* SrCa4S5 [C2/m]: r2SCAN hole conductivity effective mass (directional harmonic mean) 0.533 mₑ
* NbSc2KO6 [C2/m]: MGGAC (remark: doubtful) hole conductivity effective mass (directional harmonic mean) 2.241 mₑ
* Cd2GeSe4 [I-4]: r2SCAN hole conductivity effective mass (directional harmonic mean) 0.349 mₑ
* LiIBr2 [P6_3/mmc]: rev-vdW-DF2 hole conductivity effective mass (directional harmonic mean) 1.075 mₑ, elastic stiffness coefficient c11 24.66 GPa, elastic stiffness coefficient c12 8.78 GPa, elastic stiffness coefficient c13 11.09 GPa, elastic stiffness coefficient c33 93.73 GPa
* Li6OTe2 [P-3m1]: PBEsol hole conductivity effective mass (directional harmonic mean) 0.433 mₑ, VRH shear modulus G 22.36 GPa, isotropic Young's modulus in the Voigt–Reuss–Hill (VRH) scheme 55.61 GPa, elastic stiffness coefficient c11 74.15 GPa, elastic stiffness coefficient c12 23.43 GPa
* Pt3Ti2ZrSi3 [P3m1]: SCAN+rVV10 hole conductivity effective mass (directional harmonic mean) 0.660 mₑ
* Ga2HgSeTe3 [P1]: r2SCAN hole conductivity effective mass (directional harmonic mean) 0.253 mₑ
* AlGe3C3N [Pm]: mBJ hole conductivity effective mass (directional harmonic mean) 0.509 mₑ
* InScS2 [R3m]: BLYP hole conductivity effective mass (directional harmonic mean) 0.364 mₑ
* Pb6S5Te [C2/m]: r2SCAN-L (remark: doubtful) hole conductivity effective mass (directional harmonic mean) 0.168 mₑ
* AuBS2 [I-42d]: r2SCAN hole conductivity effective mass (directional harmonic mean) 0.660 mₑ
* AgSiAs [R3m]: r2SCAN (remark: doubtful) hole conductivity effective mass (directional harmonic mean) 0.262 mₑ
* Ga4AsP2Sb [I-4]: AM05 hole conductivity effective mass (directional harmonic mean) 0.143 mₑ, Ga4P3Sb–Ga4As3Sb mixing energy (I-42m endmembers as reference) -2.705 meV/atom
* ThCs2BrCl4I [I4mm]: PBEsol hole conductivity effective mass (directional harmonic mean) 1.202 mₑ, highest zone-center phonon frequency of the computed cell 285.2 cm^-1
* Hf2Mg2GeO8 [C2]: r2SCAN (remark: doubtful) hole conductivity effective mass (directional harmonic mean) 2.114 mₑ
* LaFClI [R3m]: r2SCAN+D3(BJ) (remark: doubtful) hole conductivity effective mass (directional harmonic mean) 0.891 mₑ